DFT results

crystal & space group & case & theory & remark & result \\
\hline
SiO$_2$ on polar-face GaN & - & O atom (bonded to 1 H at 0.97 Å, 1 Si at 1.69 Å and 1 Ga at 1.95 Å; bonded to the added H; 2.9 Å into the amorphous SiO2 from the interface at the N face (000-1) of GaN) at interstitial H (charge +1; 3.4 Å into the amorphous SiO2 from the interface at the N face (000-1) of GaN) in a stack & HSE06 ΔSCF & atoms' shifts narrowly missed their lab check; one small model of the interface & core-level O 1s binding-energy shift (relative to the mean line inside the amorphous SiO2 without the defect) 2.27 eV \\
Ga$_2$O$_3$ in the amorphous state & - & O atom (neighbours Ga at 1.84 Å (which has 4 O), Ga at 1.85 Å (4 O), Ga at 2.13 Å (5 O)), no defects, quench #7 & HSE06 ΔSCF on r2SCAN geometries & not checked against measurements; a learned potential made the glass & core-level O 1s binding-energy shift (relative to its element's mean in the defect-free film) -0.10 eV \\
hydroxylated α-cristobalite SiO$_2$(101) (single silanols, 4.9 OH/nm²) & - & O atom (in C10H24N3O3W; bonded to 2 O) of the adsorbed product of the step O-W(NtBu)2(NMe2)* + O3 → O-W(NtBu)2(NMeCH2-OOOH)* (earlier: W(NtBu)2(NMe2)2 binds at O-H and loses NMe2 as HNMe2), at a coverage of 0.61/nm² & PBEsol ΔSCF on r2SCAN+rVV10 geometries & not checked against measurements; the product may have lower forms; less sure, as electrons probably drifted into a level that the hole pulls down & core-level O 1s binding-energy shift (relative to O bonded to 2 O in gaseous O3) -6.39 eV \\
non-crystalline In-Zn oxide of metal composition In:Zn = 2:1 & - & O atom (neighbours In at 2.07 Å (which has 4 O), In at 2.15 Å (6 O), In at 2.24 Å (6 O), In at 2.30 Å (6 O)), no defects, quench #3 & r2SCAN ΔSCF & not checked against measurements; a learned potential made the glass & core-level O 1s binding-energy shift (relative to its element's mean in the defect-free film) 0.27 eV \\
fluorinated monoclinic HfO2(001), with 7.6 bridging F per nm² & - & O atom (in C6H15O3Si; bonded to C and Si; one of 2 alike) of reacted Si(OEt)4 (split into C6H15O3Si (on Hf and O) and C2H5O (on Hf)), coverage 0.95 per nm² & PBEsol ΔSCF on r2SCAN+rVV10 geometries & not checked against measurements; one of several forms of this termination; the surface is metastable, as it has a lower form; other products may be lower & core-level O 1s binding-energy shift (relative to O bonded to C and Si in gaseous Si(OEt)4) 0.33 eV \\
Al2O3 on GaN(0001) & - & O atom (bonded to 3 Al at 1.81 to 1.97 Å; 1.6 Å from the defect's centre; 3.4 Å into the amorphous Al2O3 from the interface at the N face (000-1) of GaN) at interstitial H (charge +1; 2.1 Å into the amorphous Al2O3 from the interface at the N face (000-1) of GaN) in a stack & HSE06 ΔSCF & atoms' shifts narrowly missed their lab check; one small model of the interface; the glass has partly ordered; includes a wider rearrangement of the stack & core-level O 1s binding-energy shift (relative to the mean line inside the amorphous Al2O3 without the defect) 0.76 eV \\
interface model of orthorhombic Hf$_{0.5}$Zr$_{0.5}$O$_2$(100) on a-SiO$_2$ & - & O atom (bonded to 1 Al at 1.74 Å and 1 Zr at 1.89 Å with an angle of 127°; bonded to the added Al; 0.5 Å into the orthorhombic Hf0.5Zr0.5O2 from the interface) at an O vacancy with 2 Al in place of Hf and Zr beside it (charge 0; 1.1 Å into the orthorhombic Hf0.5Zr0.5O2 from the interface) in a stack & PBEsol ΔSCF on HSE06 geometries & atoms' shifts narrowly missed their lab check; one small model of the interface; the alloy is an ordered stand-in & core-level O 1s binding-energy shift (relative to the mean line inside the orthorhombic Hf0.5Zr0.5O2 without the defect) -0.77 eV; initial-state part of the O 1s shift (relative to the mean line inside the orthorhombic Hf0.5Zr0.5O2 without the defect) -1.15 eV; final-state (screening) part of the O 1s shift (relative to the mean line inside the orthorhombic Hf0.5Zr0.5O2 without the defect) 0.38 eV \\
clean h-La$_2$O$_3$(0001) surface & - & O atom (bonded to C, and to La of the surface; one of 3 alike) of intact adsorbed Mo(CO)6, at a coverage of 0.83/nm² & PBEsol ΔSCF on r2SCAN+rVV10 geometries & not checked against measurements; a bond of the surface opens; a little less sure, as it converged slowly & core-level O 1s binding-energy shift (relative to O bonded to C in gaseous hexacarbonylmolybdenum) -2.24 eV \\
pristine W(110) & - & O atom (bonded to C, and to 2 W of the surface) of intact adsorbed butanal, at a coverage of 0.88/nm² & r2SCAN ΔSCF on r2SCAN+rVV10 geometries & not checked against measurements & core-level O 1s binding-energy shift (relative to O bonded to C in gaseous butanal, after adding the adsorbate-free surface's work function) -1.84 eV; initial-state part of the O 1s shift (relative to O bonded to C in gaseous butanal, after adding the adsorbate-free surface's work function) 2.11 eV; final-state (screening) part of the O 1s shift (relative to O bonded to C in gaseous butanal, after adding the adsorbate-free surface's work function) -3.95 eV \\
adsorbate-free β-Si$_3$N$_4$(10-10) & - & O atom (in C5H7O2; bonded to C, and to Si of the surface; one of 2 alike) of reacted acetylacetone (enol) (split into C5H7O2 (on Si) and H (on N)), at a coverage of 0.76/nm² & HSE06 ΔSCF on r2SCAN+rVV10 geometries & not checked against measurements; other products may be lower; less sure, as electrons probably drifted into a level that the hole pulls down & core-level O 1s binding-energy shift (relative to O bonded to C in gaseous Hacac) 1.95 eV \\
amorphous multicomponent oxide with In, Ga and Zn cations in a mole ratio of 1:2:1 & - & O atom (neighbours Ga at 1.85 Å (which has 4 O), Ga at 1.86 Å (5 O), Zn at 2.08 Å (4 O); 3.37 Å from the defect) at an O vacancy with one H 3.9 Å away (charge -1; as H on metal; the missing O was bonded to 1 In and 2 Ga; the metals nearest to the vacant site are In at 1.4 Å, Ga at 1.7 Å, Zn at 2.2 Å, Ga at 2.8 Å and Zn at 3.6 Å) & HSE06 ΔSCF on r2SCAN geometries & not checked against measurements; a learned potential made the glass; metals trap two of the electrons, and in HSE06 such forms are almost never as stable as charge +1; without the cell's charged background, about 0.2 eV higher per unit of positive charge & core-level O 1s binding-energy shift (relative to its element's mean in the defect-free film) -0.08 eV \\
m-zirconium(IV) oxide & - & nearest-neighbor Ta$_\text{Zr}$–Al$_\text{Zr}$ pair, charge 0, atom: O with 1 Al at 2.02 Å, 1 Ta at 2.05 Å and 1 Zr at 2.15 Å, 2.0 Å from the defect & r2SCAN ΔSCF & such values missed their lab check & core-level O 1s binding-energy shift (relative to the same site in the perfect crystal) 0.07 eV; core-level O 1s binding-energy shift (relative to the mean over O's sites in the perfect crystal) -0.15 eV; initial-state part of the O 1s shift (relative to the same site in the perfect crystal) 0.08 eV; final-state (screening) part of the O 1s shift (relative to the same site in the perfect crystal) -0.01 eV \\
alpha-Al2O3 & R-3c & La on Al's site next to Zn on Al's site, charge -1, atom: O with 2 Al at 1.78 to 1.88 Å, 1 Zn at 2.07 Å and 1 La at 2.12 Å, 2.1 Å from the defect & PBEsol ΔSCF on r2SCAN geometries & such values missed their lab check & core-level O 1s binding-energy shift (relative to the perfect crystal) -1.43 eV \\
amorphous HfO2 on amorphous In3GaZn2O8 & - & O atom (bonded to 1 H at 0.97 Å, 2 Hf at 2.16 to 2.27 Å and 1 Zn at 2.19 Å; bonded to the added H; 1.0 Å into the amorphous HfO2 from the interface) at an O vacancy with added 2 H (charge +4; 0.7 Å into the amorphous HfO2 from the interface) in a stack & PBEsol ΔSCF on HSE06 geometries & atoms' shifts narrowly missed their lab check; one small model of the interface; includes a wider rearrangement of the stack; the passivant doesn't stay bonded at the defect & core-level O 1s binding-energy shift (relative to the mean line inside the amorphous HfO2 without the defect) 1.90 eV; initial-state part of the O 1s shift (relative to the mean line inside the amorphous HfO2 without the defect) 1.25 eV; final-state (screening) part of the O 1s shift (relative to the mean line inside the amorphous HfO2 without the defect) 0.65 eV \\
amorphous multicomponent oxide with In, Ga and Zn cations in a mole ratio of 2:3:1 & - & O atom (neighbours Ga at 1.94 Å (which has 5 O), In at 2.07 Å (6 O), In at 2.16 Å (6 O); 3.02 Å from the defect) at interstitial H (charge -1; as H on metal; nearest metals In at 1.8 Å, Ga at 1.9 Å, In at 2.5 Å, Zn at 2.6 Å and In at 3.2 Å) & LAK ΔSCF on r2SCAN geometries & not checked against measurements; a learned potential made the glass; usually not the lowest form at this charge; without the cell's charged background, about 0.2 eV higher per unit of positive charge & core-level O 1s binding-energy shift (relative to its element's mean in the defect-free film) -0.75 eV \\
non-crystalline Ga-Zn oxide of metal composition Ga:Zn = 5:1 & - & O atom (neighbours Ga at 1.92 Å (which has 5 O), Ga at 1.96 Å (5 O), Zn at 1.96 Å (4 O), Zn at 2.18 Å (4 O); 2.53 Å from the defect) at interstitial H (charge -1; as H on metal; nearest metals Zn at 1.7 Å, Ga at 1.7 Å, Zn at 2.8 Å, Ga at 3.1 Å and Ga at 3.1 Å) & r2SCAN ΔSCF & not checked against measurements; a learned potential made the glass; usually not the lowest form at this charge; without the cell's charged background, about 0.2 eV higher per unit of positive charge & core-level O 1s binding-energy shift (relative to its element's mean in the defect-free film) -0.86 eV \\
a-InGaZnO$_4$ (low density, 5.53 g/cc) & - & O atom (neighbours Ga at 1.82 Å (which has 4 O), In at 2.13 Å (3 O), In at 2.20 Å (6 O); 2.95 Å from the defect) at an O vacancy with one H 2.7 Å away (charge -1; as H on metal; the missing O was bonded to 2 In and 1 Zn; the metals nearest to the vacant site are Zn at 1.7 Å, In at 1.7 Å, In at 2.3 Å, Zn at 3.2 Å and In at 3.3 Å) & r2SCAN ΔSCF & not checked against measurements; a learned potential made the glass; metals trap two of the electrons, and in HSE06 such forms are almost never as stable as charge +1; without the cell's charged background, about 0.2 eV higher per unit of positive charge & core-level O 1s binding-energy shift (relative to its element's mean in the defect-free film) -0.36 eV \\
SiO2 on relaxed Si0.75Ge0.25(001) & - & O atom (bonded to 2 Si at 1.61 to 1.69 Å with an angle of 116°; 3.0 Å from the defect's centre; 0.4 Å into the amorphous SiO2 from the interface) at a Ge dangling bond (backed by two Si and one Ge) (charge -1; 1.0 Å into the Si0.75Ge0.25 from the interface) in a stack & HSE06 ΔSCF & atoms' shifts narrowly missed their lab check; one small model of the interface; the alloy is an ordered stand-in & core-level O 1s binding-energy shift (relative to the mean line inside the amorphous SiO2 without the defect) -1.98 eV \\
a-HfO$_2$ on a-InGa$_3$Zn$_2$O$_8$ & - & O atom (bonded to 2 Ga at 1.86 to 1.93 Å and 1 Hf at 2.09 Å; 2.9 Å from the defect's centre; 0.7 Å into the amorphous InGa3Zn2O8 from the interface) at a Ga vacancy with added 2 H (charge -1; 2.9 Å into the amorphous InGa3Zn2O8 from the interface) in a stack & HSE06 ΔSCF & atoms' shifts narrowly missed their lab check; one small model of the interface; includes a wider rearrangement of the stack & core-level O 1s binding-energy shift (relative to the mean line inside the amorphous InGa3Zn2O8 without the defect) -0.06 eV \\
clean TiN(100) & - & O atom (bonded to C and Si) of intact adsorbed Si(OEt)4, at a coverage of 0.86/nm² & RPBE ΔSCF on r2SCAN+rVV10 geometries & not checked against measurements; the hole is probably overscreened in this small cell & core-level O 1s binding-energy shift (relative to O bonded to C and Si in gaseous Si(OEt)4, after adding the adsorbate-free surface's work function) -1.82 eV \\
non-crystalline In-Ga oxide of metal composition In:Ga = 1:5 & - & O atom (neighbours Ga at 1.78 Å (which has 4 O), Ga at 1.79 Å (4 O); 3.26 Å from the defect) at an O vacancy (charge 0; the missing O was bonded to 1 In and 2 Ga; nearest metals Ga at 1.4 Å, In at 2.0 Å, Ga at 2.7 Å, Ga at 2.9 Å and Ga at 3.3 Å) & r2SCAN ΔSCF & not checked against measurements; a learned potential made the glass & core-level O 1s binding-energy shift (relative to its element's mean in the defect-free film) -0.98 eV \\
In$_2$O$_3$ in the amorphous state & - & O atom (neighbours In at 2.01 Å (which has 6 O), In at 2.10 Å (5 O), In at 2.14 Å (6 O)), no defects, quench #5 & LAK ΔSCF on r2SCAN geometries & not checked against measurements; a learned potential made the glass & core-level O 1s binding-energy shift (relative to its element's mean in the defect-free film) -0.09 eV \\
metal-insulator-metal stack (amorphous HfO$_2$, W(110) electrodes, O excess of 6.2 atoms/nm²) & - & O atom (bonded to 2 W at 2.14 to 2.15 Å and 2 Hf at 2.26 to 2.40 Å; 3.1 Å from the defect's centre; 1.5 Å into the amorphous HfO2 from the electrode's outer plane) at N on O's site (1.3 Å outside the electrode's outer plane) in a stack & LAK ΔSCF on r2SCAN geometries & atoms' shifts narrowly missed their lab check; one small model of the interface; the stack has a lower, rebuilt form; the shift's zero is unsure by a few tenths of an eV & core-level O 1s binding-energy shift (relative to the mean line 3 to 5.5 Å from the metal in the amorphous HfO2 without the defect) -0.35 eV \\
Si$_{0.5}$Ge$_{0.5}$(100) with all dimers as OH–Si–Ge–H, alternating in orientation along the row & - & O atom (in C5H13AlO; bonded to C and Al, and to Si of the surface) of reacted AlMe2(OiPr) (turned into C5H14AlO2 (with OH from the slab, on Si)), at a coverage of 0.82/nm² & PBEsol ΔSCF on r2SCAN+rVV10 geometries & not checked against measurements; one random arrangement of the alloy; other products may be lower & core-level O 1s binding-energy shift (relative to O bonded to C and Al in gaseous AlMe2(OiPr)) 0.07 eV \\